Calculated properties

r2SCAN meta-GGA gives Ca$_{2}$Ni$_{3}$PtSn$_{4}$ (P$\bar{4}$m2) an EFG V$_{zz}$ (Pt) of 3.88 ×10²¹ V/m² and an EFG asymmetry parameter η at the Pt site of 0.00.